Computed values

At the HSE06 level, N on O's site near the interface of amorphous SiO2 on amorphous InGaZnO4 (2.5 Å into the amorphous InGaZnO4 from interface 1, at a site bonded to 1 Ga + 1 In + 1 Zn) (remark: one site in one model; shallow levels aren't counted; includes a wider rearrangement of the stack; a more oxidized form may be more stable; its depth differs with its charge) shows an equilibrium trap charge state with E_F at E_v of a-InGaZnO₄ of 5 e and a stable charge q with the Fermi energy at the amorphous InGaZnO₄ conduction-band edge of -1 e.

According to HSE06, N replacing O, plus added F, near the interface of an amorphous Al₂O₃ layer on amorphous InGaZnO₄ (at a depth of 6.5 Å in amorphous InGaZnO₄ from interface 1) (remark: one site in one model; shallow levels aren't counted; includes a wider rearrangement of the stack; its depth differs with its charge) has an equilibrium trap charge state with E_F at E_v of a-InGaZnO₄ of 6 e.

At the TASK level, Zn on Hf's site near the interface of amorphous HfO2 on amorphous InGaZnO4 (1.3 Å into the amorphous HfO2 from interface 2, at a site bonded to 6 O) (remark: one site in one model; shallow levels aren't counted; includes a wider rearrangement of the stack) shows an equilibrium trap charge state with E_F at E_v of a-InGaZnO₄ of 2 e and a stable charge q with the Fermi energy at the amorphous InGaZnO₄ conduction-band edge of -2 e.